Calculated properties

ZrTiZn₁₀ (C2/m) was studied in vdW-DF3-opt1, where its theoretical band-gap energy equals 0.00 eV.
Within r²SCAN+SOC, TaWGeSi₃ (P4mm) (under biaxial strain of +0.8% in the (100) plane) is found to have a density of states within about 0.2 eV of the Fermi energy of 0.215 states/eV per atom.
La₂CuSi (Pmm2) (in the La₂CuAl lattice) was studied in rev-vdW-DF2, where its theoretical band-gap energy equals 0.00 eV.
Within DFT-HSE06, BaSrSc2Te6 (Cm) (remark: doubtful: it includes the strain energy of another functional's geometry) is found to have a mixing energy relative to BaScTe₃ and SrScTe₃ in the C2/m structure of -0.792 meV per atom.
HfSn₂GeO₈ (Cmmm) was studied in SCAN+rVV10, where its directionally averaged hole effective mass (harmonic mean) equals 1.655 m₀.
Li2SiS3 (Cmc21) (at 4 GPa) was studied in PET-OMAD-S+D3(BJ) (machine-learned potential), where its cell volume per atom equals 17.0 Å³/atom.
zinc-blende MgSe (F-43m) was studied in DFT (LDA) (remark: without LO-TO splitting), where its ω_max(Γ) equals 279 1/cm.
Within r²SCAN+D3(BJ), SnPt₃S₆Se₂ (P3m1) is found to have a conduction-band effective mass of 0.61 m₀.
LuTiN₂ (R3̄m) was studied in WC, where its density of states within about 0.2 eV of the Fermi energy equals 0.339 states/eV per atom and its avg. Fermi velocity vF equals 5.643 10⁵ m/s.
Within LMBJ, RaAlInTe₄ (I222) (under uniaxial strain of +2.4% in the [100] direction) is found to have a theoretical lowest direct bandgap of 1.980 eV.
MgAg₂GeS₄ (I4̄) was studied in PET-MAD-S 1.6 (machine-learned potential), where its softest optical mode frequency at q = 0 (negative if unstable) equals 33.25 1/cm, its directionally averaged lattice thermal conductivity κL at 300 K equals 0.708 W/(m K), its phonon thermal conductivity κph in the plane normal to c at 300 K equals 0.743 W/(m K), its κL along the c axis at 300 K equals 0.640 W/(m K) and its average lattice thermal conductivity of the isotopically pure crystal at 300 K equals 0.712 W/(m K).
Within DFT-PBEsol, A15 vanadium-gallium (Pm3̄n) (under biaxial strain of -3% in the (001) plane) is found to have a softest optical mode frequency at q = 0 (negative if unstable) of 77.70 1/cm.